Simulation summary

PBEsol on HSE06 geometries gives the point defect W_{Hf} in HfZrO₄ [#7] (polar orthorhombic phase, Hf and Zr in alternate (001) planes, charge -2, spin 1, about C1 symmetry, nucleus: W with 6 O at 2.07 to 2.28 Å and 1 Zr at 2.87 Å, part of the defect and with the most spin) (remark: transition-metal guests' couplings missed their lab check; this charge is never the stable one; much of the isotropic part may be the PAW potential's error; the PAW potential made test molecules' isotropic parts too large; the orbital term is left out, and may be large; the isotropic part lacks core polarization) an isotropic ¹⁸³W hyperfine coupling a of -83.4 MHz.
DD-PBE0 on HSE06 geometries gives the W_{Hf}-Y_{Hf} complex in monoclinic HfO₂ [#14] (charge 0, spin 1/2, about C1 symmetry, nucleus: W with 7 O at 1.92 to 2.22 Å, part of the defect and with the most spin) (remark: transition-metal guests' couplings missed their lab check; much of the isotropic part may be the PAW potential's error; the PAW potential made test molecules' isotropic parts too large; the orbital term is left out, and may be large; the isotropic part lacks core polarization) an isotropic ¹⁸³W hyperfine coupling a of -196 MHz.